Calculated properties

crystal	case	theory	remark	⁷¹Ga NMR quadrupolar coupling parameter C_Q [MHz]
reduced-density amorphous InGaZnO4 (ρ = 5.53 g cm⁻³)	Ga atom (bonded to 4 O; to 5 O without the defect; 2.42 Å from the defect) at an O vacancy (charge +2; the missing O was bonded to 3 Ga and 1 Zn; nearest metals Ga at 2.1 Å, Zn at 2.3 Å, Ga at 2.4 Å, Ga at 2.4 Å and Ga at 3.1 Å)	HSE06 on r²SCAN geometries	such values missed their lab check; a learned potential made the glass	13.5